## isolated neutral Zn–Ru atom pair, lowest-energy state found, zero impact parameter, as a function of c.m. collision energy
scalar-relativistic LDA results
remark: not checked against measurements
distance of closest approach (at 1 eV): 1.833 Å
distance of closest approach (at 3 eV): 1.725 Å
distance of closest approach (at 10 eV): 1.540 Å
distance of closest approach (at 30 eV): 1.314 Å
distance of closest approach (at 100 eV): 1.057 Å
distance of closest approach (at 300 eV): 0.827 Å

## Ti(CH3) on Al-terminated Al3Ti(110)
rev-vdW-DF2 results
remark: this method missed its lab check
formation energy (against Ti(s), CH4(g) and H2(g)): 0.72 eV

## amorphous HfO2 with 6.7×10¹⁴ OH/cm², reaction O-H* + Ru(EtCp)2 → O-Ru(EtCp)* + EtCpH (Ru(EtCp)2 = bis(ethylcyclopentadienyl)ruthenium) at a full inhibitor layer of (dimethylamino)trimethylsilane (bound by SiMe3(NMe2) + H* → SiC3H9* + C2H7N; 2.5 per nm²), less one molecule per cell,, 1.19 nm² slab cell, gas phase at 10 Pa
transition-state theory on r²SCAN+rVV10 results
remark: not checked against measurements; from a constrained structure, not a true saddle; one patch of a glass that a learned potential made; with estimated vibrations
Arrhenius activation energy of the reaction from the adsorbed state (250 °C): 2.36 eV
log10 of the prefactor of the reaction from the adsorbed state in s⁻¹ (250 °C): 12.5
log10 of the rate constant of the reaction from the adsorbed state in s⁻¹ (250 °C): -10.2
log10 of the reverse rate constant in s⁻¹ (250 °C): 8.3
log10 of the reaction probability per collision (250 °C): -19.4

## the aqueous cleavage of the Si-O bond of Si(CH3)(OH)2-OSiH3 (a cluster model of a low-k organosilicate) by F⁻ with NH4⁺, 3 further explicit waters, etchant at 1 mol/L, its parts already together, associative path
r²SCAN-D4/SMD//B3LYP-D4 results
remark: this method missed its lab check
Gibbs energy barrier at 25 °C (largest rise from the reactants or any minimum reached first): 58.7 kJ/mol
log10 of the Eyring rate per bond in s⁻¹ (25 °C, 1 mol/L of preassociated etchant): 2.5

## CH3CH2C(O)CHCCHCHCH adsorbed on the Ru(0001) surface
RPBE//rev-vdW-DF2 results
remark: the same calculation in rev-vdW-DF2 missed its lab check
formation energy (against CH4(g), H2O(g) and H2(g)): 9.27 eV

## atomic oxygen adsorbed on molybdenum (110) with oxygen preadsorbed at 9.1 atoms/nm², periodic surface cell of 1.75 square nanometres
rev-vdW-DF2 results
remark: this method missed its lab check on clean surfaces; the clean surface's cell may differ in width
change in adsorption energy from the clean surface (positive if weaker): 0.51 eV

## splitting of a free NbF4Cl molecule into neutral NbF3Cl and F fragments
B2GP-PLYP-D3(BJ)//ωB97X-D3(BJ) results
remark: not checked against measurements
bond dissociation energy at 0 K: 5.13 eV

## protolytic elimination of HF from GaF3 + HI to form GaF2I in the gas phase
collision theory for hard spheres 5 Å across results
remark: not checked against measurements; no saddle was found, and the real rate may be far lower
log10 of an upper bound on the rate constant in cm³ molecule⁻¹ s⁻¹ (100 °C, high-pressure limit): -9.6
log10 of an upper bound on the rate constant in cm³ molecule⁻¹ s⁻¹ (200 °C, high-pressure limit): -9.5
log10 of an upper bound on the rate constant in cm³ molecule⁻¹ s⁻¹ (300 °C, high-pressure limit): -9.5
log10 of an upper bound on the rate constant in cm³ molecule⁻¹ s⁻¹ (400 °C, high-pressure limit): -9.4

## amorphous SiO2 with 4.1×10¹⁴ OH/cm², reaction O-[C4H12NSi]* + Hf(MeCp)2Me(OMe) → O-Hf(MeCp)2(OMe)* + [C4H12NSi]Me (Hf(MeCp)2Me(OMe) = methoxo(methyl)bis(methylcyclopentadienyl)hafnium) at a full inhibitor layer of bis(dimethylamino)dimethylsilane (bound by SiMe2(NMe2)2 + H* → SiC4H12N* + C2H7N; 2.1 per nm²), less one molecule per cell,, 1.45 nm² slab cell, gas phase at 10 Pa
transition-state theory on HSE06-D3(BJ)//r²SCAN+rVV10 results
remark: not checked against measurements; a higher saddle may lie on the way; from a constrained structure, not a true saddle; one patch of a glass that a learned potential made; the reference layer relaxed to a lower form; the slab has a lower form; with estimated vibrations
log10 of the rate constant of the reaction from the adsorbed state in s⁻¹ (250 °C): -18.8

## clean (111) surface of copper, reaction [C2H3O2]* + Zr(NMe2)4 → NMe2* + [C2H3O2]Zr(NMe2)3* (Zr(NMe2)4 = tetrakis(dimethylamido)zirconium) at a full inhibitor layer of acetic acid (bound by AcOH → C2H3O2* + ½ H2; 6.7 per nm²), less one molecule per cell,, 1.48 nm² slab cell, gas phase at 10 Pa
transition-state theory on r²SCAN+rVV10 results
remark: not checked against measurements; from a constrained structure, not a true saddle; the product can fall back, so it assumes a further step that takes 1 s; the top may be a constrained point on the way into the layer; with estimated vibrations
log10 of the net rate per site in s⁻¹, ignoring competing reactions (150 °C): -4.4
log10 of the net rate per site in s⁻¹, ignoring competing reactions (250 °C): -6.9
log10 of the net rate per site in s⁻¹, ignoring competing reactions (350 °C): -8.6

## amorphous InGaZnO4 (cooled at 3 K/ps), In atom (with a share of the trapped electrons; neighbours O at 2.14, 2.31 and 2.35 Å; nearest metal Zn at 2.77 Å; 2.56 Å from the defect) at interstitial H (charge -1; as a hydroxyl; nearest metals Ga at 2.4 Å, In at 2.6 Å, Ga at 2.7 Å, Ga at 2.9 Å and Zn at 3.1 Å)
r2SCAN results
remark: a learned potential made the glass; metals trap two of the electrons, and in HSE06 such forms are almost never as stable as charge +1
gain of s electrons in the atom's sphere (relative to the same atom without the defect): 0.26

## freestanding ZrO2 membrane with (001) faces and 6 cation layers, derived from the tetragonal P42/nmc polymorph, Miller indices referred to a 3.6 × 3.6 × 5.2 Å cell, 2 HF adsorbed per 26 Å² surface cell on each side
r²SCAN+rVV10 results
remark: not checked against measurements; it may have no barrier to the lower form; only metastable
mean cation Bader charge in cation layer 1 (counted from the surface, mean of both faces): 2.69 e
mean cation Bader charge in cation layer 2 (counted from the surface, mean of both faces): 2.69 e
mean cation Bader charge in cation layer 3 (counted from the surface, mean of both faces): 2.69 e

## anatase TiO2 co-doped with 1 Ga on Ti and 1 Cl on O sites per 8 formula units, most stable ordering identified (P1), optimized at zero stress, undistorted anatase axes labeled so that a ≤ b, single-domain state at 0 K and fixed strain
PBEsol results
remark: the same calculation in r2SCAN+rVV10 missed its lab check
mean static permittivity: 22.5
static permittivity along a: 28.4
static permittivity along b: 17.9
static permittivity along c: 21.0

## amorphous oxide with a metal composition of In:Ga:Zn = 3:1:2, O atom (bonded to 3 In and 1 Zn; to 3 In and 1 Ga without the defect; 1.74 Å from the defect) at an O vacancy (charge +2; the missing O was bonded to 3 In and 1 Zn; nearest metals Zn at 1.9 Å, In at 1.9 Å, In at 2.6 Å, In at 2.9 Å and In at 3.0 Å)
r2SCAN results
remark: such values missed their lab check; a learned potential made the glass
quadrupole coupling C_Q of ¹⁷O: -1.99 MHz
field-gradient asymmetry η: 0.25

## splitting of CH3C(CH)CH* into co-products CH3CCH* and CH* on the (110) face of tungsten
rev-vdW-DF2 results
remark: not checked against measurements
reaction energy (each species adsorbed separately): -1.55 eV

## N/ZrSi2(021) adatom layer (Si-terminated substrate, axes c < a < b), periodic surface cell of 0.92 square nanometres
r²SCAN+rVV10//rev-vdW-DF2 results
remark: not checked against measurements
mean formation energy per adsorbate (1.1 per nm², against N2(g)): -1.27 eV
mean formation energy per adsorbate (4.4 per nm², against N2(g)): -1.17 eV